DFT results

reaction Zr(Cp)* → Zr(cyclo[CCHCHCHCH])* + H* on Si-terminated ZrSi2(021) (axes c < a < b) by r2SCAN+rVV10//rev-vdW-DF2 (remark: the same calculation in rev-vdW-DF2 missed its lab check) -> activation barrier from the adsorbed reactant 1.88 eV
tungsten-doped R3m InGaZnO4 with a dopant concentration of 3.1×10²¹ cm⁻³ (25% of the indium sites), periodically doped crystal with unmixed Ga and Zn layers, dopants neutral, r2SCAN cell kept as before doping by r2SCAN meta-GGA (remark: not checked against measurements) -> mean linear lattice strain if the cell were freed -0.044 %, lattice strain along c if the cell were freed -0.487 %, lattice strain perpendicular to c if the cell were freed 0.178 %, linear lattice strain per dopant density -0.14 Å³, theoretical change in the band gap from the dopants' lattice strain alone 0.016 eV
a-Si3N4 with an areal density of 4.3 per nm² for NH2 and 4.3 per nm² for NH, reaction NH2* + nPrCOOH → C4H7O2* + NH3 (nPrCOOH = butanoic acid), 1.16 nm² surface unit cell, gas-phase pressure of 10 Pa by transition-state theory on optB88-vdW//r2SCAN+rVV10 (remark: r2SCAN+rVV10 missed its lab check on sticking probabilities; its edge-sharing tetrahedra may be unusually reactive; one patch of a glass that a learned potential made; the slab has a lower form) -> Arrhenius activation energy of the reaction from the adsorbed state (250 °C) 0.92 eV, log10 of the rate constant of the reaction from the adsorbed state in s⁻¹ (250 °C) 4.2, log10 of the reverse rate constant in s⁻¹ (250 °C) 6.0, log10 of the reaction probability per collision (250 °C) -3.3
gas-phase reaction SiCl3(CH2CH2CH3) + HOSiH2OSiH2OH → SiCl2(CH2CH2CH3)(OSiH2OSiH2OH) + HCl, path: proton relay through the neighboring OH; second reactant: a molecular model of a pair of neighbouring silanols; surface modeled: silica by transition-state theory with Eckart tunneling on PW6B95-D3(BJ)//ωB97X-D3(BJ) (remark: not checked against measurements; the direct proton transfer may be lower; part of the path wasn't followed, so the barrier may be higher) -> log10 of the rate constant in cm³ molecule⁻¹ s⁻¹ (100 °C, high-pressure limit) -26.4, log10 of the rate constant in cm³ molecule⁻¹ s⁻¹ (200 °C, high-pressure limit) -24.5, log10 of the rate constant in cm³ molecule⁻¹ s⁻¹ (300 °C, high-pressure limit) -23.2, log10 of the rate constant in cm³ molecule⁻¹ s⁻¹ (400 °C, high-pressure limit) -22.3
α-quartz SiO2 (P3221), N on O's site next to interstitial H, charge -1, spin 1/2, about C1 symmetry, nucleus: H with 1 N at 1.08 Å, part of the defect and with the most spin by PBEsol on HSE06 geometries (remark: this charge is never the stable one) -> isotropic ¹H hyperfine coupling a 31.7 MHz, axial ¹H hyperfine coupling b (A∥ = a + 2b) 21.4 MHz, net spin on the atom (in its Voronoi cell) 0.239 electrons
bare Ru(0001), reaction [C5HF6O2]* + HfCl4 → Cl* + [C5HF6O2]HfCl3* at a full inhibitor layer of hexafluoroacetylacetone (enol) (bound by Hhfac → C5HO2F6* + ½ H2; 2.5 per nm²), 1.57 nm² cell by r2SCAN+rVV10 (remark: not checked against measurements) -> reaction energy (from the separated reactants to the adsorbed products) -0.53 eV
an O vacancy in amorphous In-Zn oxide (In:Zn = 1:5), 150-atom sample no. 3, Fermi level at the conduction band minimum, against ½O2 by DD-PBE0 (remark: a learned potential made the glass; not checked against measurements; corrected for the glass's own relaxation) -> formation energy at the most stable site (charge +2) 2.53 eV
amorphous gallium zinc oxide with an atomic Ga:Zn ratio of 5:1, H atom (neighbours Ga at 1.55 Å (which has 3 O), Ga at 2.04 Å (4 O); nearest O at 2.40 and 2.53 Å) at interstitial H (charge -1; as H on metal; nearest metals Ga at 1.5 Å, Ga at 2.0 Å, Ga at 3.2 Å, Zn at 3.3 Å and Ga at 3.6 Å) by HSE06 on r2SCAN geometries (remark: such values missed their lab check, which had only other elements; a learned potential made the glass; usually not the lowest form at this charge; includes a lasting rearrangement of the glass) -> quadrupole coupling C_Q of ²H 0.081 MHz, field-gradient asymmetry η 0.26
the aqueous oxidation of the Si-Si bond of SiH2(SiH3)-SiH3 (a cluster model of silicon) by HOCl, 3 further explicit waters, etchant at 1 mol/L, one-step oxidation by LC-ωPBE-D3(BJ)/SMD//B3LYP-D4 (remark: this method missed its lab check) -> Gibbs energy barrier at 25 °C (largest rise from the reactants or any minimum reached first) 131.5 kJ/mol, log10 of the Eyring rate per bond in s⁻¹ (25 °C, 1 mol/L of etchant) -10.2
gaseous GeCl2(NEtMe)⁻, singlet, anion of: dichloro(ethylmethylamido)germanium by ωB97X-D3(BJ) -> zero-point energy 3.062 eV
gas-phase ion-pair formation e⁻ + InH2Et → InHEt⁺ + H⁻ + e⁻ by ωB97M-V//ωB97X-D3(BJ) (remark: not checked against measurements) -> thermochemical threshold energy at 0 K 8.40 eV
gaseous GeCl4(py), name: tetrachloro(pyridine)germanium by ωB97X-D3(BJ) -> Hirshfeld charge on the Ge atom 0.41 e, least positive Hirshfeld charge on one Cl atom -0.20 e, most positive Hirshfeld charge on one Cl atom -0.14 e, Hirshfeld charge on the pyridine ligand 0.19 e